DFT results

When Ge3Ir2Te3 (R-3) is calculated with r2SCAN+rVV10, the calculated least direct gap is 0.90 eV.
We ran r²SCAN on the (0001) surface plane of RbK5Si6B18 (P3m1, No. 156) (remark: may be polar) and found that its surface energy is 0.7 J/m².
When Ga3C (P-3m1) is calculated with r²SCAN, the magnetic moment is 0.0 μB per atom.
We ran r²SCAN on the potassium nickel oxide K2NiO3 (C2/c, No. 15) and found that its shear modulus is 25 GPa and its Young's modulus is 65 GPa.
We ran r²SCAN on iron dioxide (FeO2) (I-42d, No. 122) and found that its shear modulus is 19 GPa and its Young's modulus is 43 GPa.
When BaCrMoTe4 (P1) is calculated with r²SCAN (remark: the magnetic order is undecided), the largest atomic moment is 3.39 μB, the magnetisation is 0.15 T, the size of the spin polarisation at Fermi level is 28 % and the lead of parallel spins over the best other order is 0.0 meV per magnetic atom.
When the lanthanum yttrium titanium nitride La4YTi4N10 (C2/m, No. 12) is calculated with r²SCAN, the volume is 15 Å³ per atom.
When Zn3MoO5 (Pca21) is calculated with r²SCAN, the magnetic moment is 0.0 μB per atom.
We ran r²SCAN on LiV6O15 (Cm) and found that its volume is 12 Å³ per atom.
We ran r²SCAN on Sr2RuO5 (P4/nmm) and found that its volume is 15 Å³ per atom.
We ran r²SCAN on RbNaCoMnSe3 (C2/m, No. 12) and found that its magnetic moment is 0.0 μB per atom.
We ran r²SCAN on the (10-11) surface of GeTc2O6 (P-31m) and found that its surface energy is 1.2 J/m².
When Mg3O2Se (Cmcm, No. 63) is calculated with r2SCAN+rVV10, the formation energy is -2.4 eV per atom.
When SrRhO3 (Pnma) is calculated with r2SCAN+DMFT at 600 K, paramagnetic, the largest instantaneous local moment along one axis by DMFT is 1.38 μB, the paramagnet's largest lasting local moment along one axis by DMFT is 0.48 μB and the paramagnet's gap by DMFT is 0.0 eV.
When TlBa2Hf2TaO9 (P-3m1, No. 164) is calculated with HSE, the calculated band gap is 3.4 eV.
When As2S5 (Fdd2) is calculated with derived from diffusion Monte Carlo on cohesion (with LDA's fixed nodes) and from the RPA on formation and cohesion (on r2SCAN's orbitals), the shortfall of the RPA's cohesive energy is 0.16 eV per atom.
When magnesium telluride (MgTe) (F-43m, No. 216) is calculated with r2SCAN+rVV10, the magnetic moment is 0.0 μB per atom.
When KNa2Tl5Co4W4O20 (P1) is calculated with r2SCAN+U, the shear modulus is 11 GPa and the Young's modulus is 30 GPa.
We ran r2SCAN+rVV10 on strontium subnitride (Sr2N) (R-3m, No. 166) and found that its magnetic moment is 0.0 μB per atom.
When the titanium molybdenum carbide TiMoC2 (P6_3/mmc, No. 194) is calculated with GGA-PBEsol, the density is 7.04 g/cm³ and the states at Fermi level is 0.09 per eV per atom.
We ran r²SCAN on the hafnium vanadium nitride Hf2VN4 (Fd-3m, No. 227) and found that its formation energy is -1.4 eV per atom.
We ran r2SCAN+rVV10 on the scandium titanium tin oxide Sc2TiSnO6 (P2_1/m, No. 11) and found that its magnetic moment is 0.0 μB per atom.
We ran r2SCAN+rVV10 on the gallium hafnium fluoride GaHfF7 (Pmna, No. 53) and found that its magnetic moment is 0.0 μB per atom.
We ran the learned potential PET-OMATPES, at its own relaxed structure and not DFT's on CuNbCO5 (C2/c, No. 15) and found that its volume in a learned potential, at its own relaxed structure is 10.96 Å³ per atom, its formation energy in a learned potential, at its own relaxed structures is -1.713 eV per atom and its energy above rivals in a learned potential, at its own relaxed structures is 52 meV per atom.